DFT results

When Al4AsS3 [I4/mmm] is calculated with SCAN+rVV10, the theoretical bandgap is 0.0 eV.

We ran r²SCAN on Cd2Ge2AsP3 [C2] (+1% [100] uniaxial strain) and found that its theoretical bandgap is 0.9 eV.

We ran RS-DDH on the yttrium gallium aluminum nitride Y2Ga2AlN5 [R-3m] and found that its theoretical bandgap is 1.9 eV.

When Ba3OS2 [P-3m1] is calculated with r2SCAN0, the theoretical bandgap is 4.0 eV.

We ran GGA-PBEsol on Ac2SeSBr2 [P-4m2] (under biaxial strain of +1% in the (001) plane) and found that its theoretical bandgap is 2.8 eV.

When the cadmium mercury zinc selenide CdHgZn2Se4 [P-42m] is calculated with DD-r2SCANH, the theoretical bandgap is 1.5 eV.

When LaGa6AlN8 [P-42m] is calculated with r²SCAN, the theoretical bandgap is 1.2 eV.

We ran DD-r2SCANH on Ra2LaSbO6 [R-3] (-1.5% [11-20] uniaxial strain) and found that its theoretical bandgap is 6.8 eV.

When MoPt2-type VNi2 (under biaxial strain of -2.4% in the (001) plane) is calculated with HSE12, the theoretical bandgap is 0.0 eV.

When LaSbS2F2 [Pmn21] is calculated with mBJ, the theoretical bandgap is 2.5 eV.

When Cu2GeS2Se [Imm2] (under biaxial strain of -1% in the (001) plane) is calculated with HISS, the theoretical bandgap is 1.3 eV.

When SrBeAsH [P3m1] is calculated with GW (G₀W₀@r2SCAN), the theoretical bandgap is 2.5 eV.